Simulation summary

Compound  Case  Theory  Remark  Minimum bond length from adsorbed-species ruthenium to surface silicon [Å]  Shortest adsorbate-surface Ru-Ru bond length [Å]  r(Ru–P) within the adsorbate [Å]  r(F–P) within the adsorbate [Å]
Ru(PF3) adsorbed on Ru/Si-terminated CsCl-type RuSi(110) precovered with 14.4 Si per nm²  0.97 nm² cell  rev-vdW-DF2  an adsorbed state may be short-lived  2.35  3.04  2.18  1.58